At the PET-OMAD-S (machine-learned potential) level, ZrNb5N6 [Cmmm] shows a formation energy of -1.31 eV/atom.
According to PET-OMAD-S (machine-learned potential), Sr<sub>2</sub>Pt<sub>5</sub>Zn<sub>5</sub> [Amm2, orthorhombic] has a formation energy of -0.62 eV/atom.
According to LAK, LaMgSi [I4<sub>1</sub>md, tetragonal] (remark: doubtful: it includes the strain energy of another functional's geometry) has a formation energy of -0.46 eV/atom.
According to r2SCAN, MgZn<sub>2</sub>O<sub>3</sub> [P3m1, trigonal] has a formation energy of -2.03 eV/atom.
According to r2SCAN, B<sub>3</sub>AsSb<sub>2</sub> [I-4m2, tetragonal] has a formation energy of 0.24 eV/atom.
At the PBE level, SrScFeMnO6 [R3] shows a formation energy of -2.23 eV/atom.
According to r2SCAN, LuYSc<sub>2</sub>O<sub>6</sub> [R32, rhombohedral] has a formation energy of -3.76 eV/atom.
According to PBE, Ho1 Ni2 Sb2 [P4/nmm] has a formation energy of -0.54 eV/atom.